| compound | space group | functional | result |
|---|---|---|---|
| Ba2Ca2Ag4TeS3F4 | I4mm | SevenNet-l3i5 (machine-learned potential) | highest zone-centre vibration of the computed cell 301.4 cm⁻¹; energy of mixing from BaCaAg2Te2F2 and BaCaAg2S2F2 in the P4mm structure 16.50 meV/atom |
| LaRh3In4 | Im-3m | SevenNet-l3i5 (machine-learned potential) | highest zone-centre vibration of the computed cell 207.2 cm⁻¹ |
| Ca2CoCu2O5 | Cmmm | MACE-MPA-0 (machine-learned potential) | highest zone-centre vibration of the computed cell 538.1 cm⁻¹ |
| SrSnSeS | Cm | PET-OMAD-S (machine-learned potential) | highest zone-centre vibration of the computed cell 228.9 cm⁻¹ |